{"compound": "CH4 on the bare Ge(111) (2×2) adatom–rest-atom surface", "system": "molecularly adsorbed at 0.60 per nm²", "method": "r2SCAN+rVV10", "closest-contact distance between adsorbate H and surface Ge atoms not bonded to each other [Å]": 3.42, "largest change in C–H bond distance upon adsorption [Å]": 0.003}